Calculated properties

Within r²SCAN, a Zn atom (bonded to 4 O; 3.89 Å from the defect) at an O vacancy holding one H (charge +1; as H on metal; the missing O was bonded to 2 In, 1 Ga and 1 Zn; nearest metals Ga at 2.0 Å, In at 2.3 Å, Zn at 2.3 Å, In at 2.4 Å and Zn at 3.3 Å) in amorphous InGaZnO4 (a-InGaZnO4) (remark: not checked against measurements; a learned potential made the glass; without the cell's charged background, about 0.2 eV higher per unit of positive charge; with the core hole its sign may differ) is found to have a Zn 1s binding energy shift without final-state effects, relative to the Zn average in the defect-free film of 0.76 eV and an initial-state Zn 1s core-level shift (CLS) from the same atom's binding energy in the pristine structure of 0.20 eV.